{"compound": "rhombohedral ZnGa12Al7", "space_group": "R-3", "method": "r2SCAN", "mean Bader basin volume (Zn) [Å³]": 15.7, "mean Bader basin volume (Ga) [Å³]": 20.2, "mean Bader basin volume (Al) [Å³]": 13.8}
{"compound": "Mg16FeAl12", "space_group": "R3m", "method": "r2SCAN", "volume [Å³ per atom]": 19}
{"compound": "monoclinic In4BiTe2", "space_group": "C2/m", "method": "r2SCAN+rVV10", "bulk modulus [GPa]": 34}
{"compound": "monoclinic TlGdBeF6", "space_group": "P21/m", "method": "r2SCAN shifted to the HSE06 gap", "refractive index at long wavelengths": 1.61, "electronic permittivity": 2.60, "refractive index at 589 nm": 1.63, "birefringence at long wavelengths": 0.014, "birefringence at 589 nm": 0.015, "Abbe number": 59}
{"compound": "Sr2ZnBi2", "space_group": "Cmc21", "method": "r2SCAN+rVV10", "electron mass (along b) [m_e]": 0.073, "electron mass (along c) [m_e]": 0.077, "electron mass (along a) [m_e]": 0.092}
{"compound": "orthorhombic YPd6Au6", "space_group": "Immm", "method": "r2SCAN", "permittivity at 633 nm (ε1)": -6.6, "permittivity at 633 nm (ε2)": 18}
{"compound": "triclinic La2Mo2O9 (LAMOX)", "space_group": "P1", "method": "r2SCAN", "elastic constant (C45) [GPa]": 0.9, "elastic constant (C46) [GPa]": -1.0, "elastic constant (C56) [GPa]": -6.6}
{"compound": "rhombohedral ordered YAs0.5P0.5", "space_group": "R-3m", "method": "r2SCAN", "states at the Fermi level per eV per atom of its element (Y 4d)": 0.078, "states at the Fermi level per eV per atom of its element (As 4s)": 0.00, "states at the Fermi level per eV per atom of its element (As 4p)": 0.079, "states at the Fermi level per eV per atom of its element (P 3p)": 0.064}
{"compound": "V6Cr5Si", "space_group": "Immm", "method": "r2SCAN", "mean Bader basin volume (V) [Å³]": 11.1, "mean Bader basin volume (Cr) [Å³]": 13.5, "mean Bader basin volume (Si) [Å³]": 17.2}
{"compound": "tetragonal W2CuAl5", "space_group": "P4/mmm", "method": "r2SCAN", "bulk modulus [GPa]": 168}
{"compound": "orthorhombic ZrNiRhPt", "space_group": "Pmmm", "method": "r2SCAN", "magnetisation [T]": 0.12, "spin polarisation at Fermi level [%]": -66}
{"compound": "tetragonal VMoCr2", "space_group": "P4/mmm", "method": "r2SCAN", "mean Bader charge (V) [e]": 0.61, "mean Bader charge (Mo) [e]": -0.44, "mean Bader charge (Cr) [e]": -0.09}